Calculated properties

HSEsol run on cubic Ge2 Ir1 [Fm-3m], neutral Ge-site vacancy, calculated in a cell of 24 atoms finished: mean density of states in a window of roughly ±0.4 eV centred on E_F = 0.409 states/eV per atom
HSE06 run on monoclinic Au9 Ti1 [C2/m] finished: mean density of states in a window of roughly ±0.4 eV centred on E_F = 0.337 states/eV per atom
r2SCAN+rVV10 run on BaMnGa2Ge [P2/m], In substituting for Ge, 1 in 6 finished: mean density of states in a window of roughly ±0.4 eV centred on E_F = 0.365 states/eV per atom
LDA run on trigonal Te6 Zr5 [P-3m1], substitutional Bi impurity at the Zr site (site 2 of 4), 1 out of 15 finished: mean density of states in a window of roughly ±0.4 eV centred on E_F = 0.637 states/eV per atom
r2SCAN-L run on tetragonal Nb5 Te4 [I4/m], substitutional I impurity at the Te site, 1 out of 12 (remark: doubtful: the average over energy may be far from the value at the Fermi level itself, and can even change the other way) finished: mean density of states in a window of roughly ±0.4 eV centred on E_F = 0.471 states/eV per atom
GGA-PBEsol run on W2C [P-31m], Cd substituting for W, 1 in 18 finished: mean density of states in a window of roughly ±0.4 eV centred on E_F = 0.484 states/eV per atom
r2SCAN+SOC run on tetragonal As1 Cu3 Te4 [I-42m] finished: mean density of states in a window of roughly ±0.4 eV centred on E_F = 0.369 states/eV per atom
r2SCAN+D3(BJ) run on trigonal C6 Nb1 Ti5 [P-3m1], neutral C-site vacancy (site 1 of 3), calculated in a cell of 48 atoms finished: mean density of states in a window of roughly ±0.4 eV centred on E_F = 0.240 states/eV per atom